Simulation summary

carbon interstitial (C_i) in the vicinity of the SiO2–4H-SiC(11-20) interface, 0.7 Å into the amorphous SiO2 from interface 2, bonded to 1 C + 1 O at charge +2, bonded to 1 C + 1 O + 1 Si at charge -2
functional: HISS
remark: one site in one model; one charge is only metastable; the same calculation in HSE06 missed its lab check
trap energy ET − EV for the -1/-2 transition, with EV of 4H-SiC: 4.80 eV

N atom on the Si site of a Si dangling bond backed by three C, near the interface of Al2O3 on 4H-SiC(0001), 0.9 Å from the Al2O3/4H-SiC(0001) Si-face interface (interface 1), on the 4H-SiC side
functional: TASK
remark: one site in one model; the same calculation in HSE06 missed its lab check
trap energy ET − EV for the +1/0 transition, with EV of 4H-SiC: 0.48 eV
trap energy ET − EV for the 0/-1 transition, with EV of 4H-SiC: 2.65 eV
trap energy ET − EV for the -1/-2 transition, with EV of 4H-SiC: 2.94 eV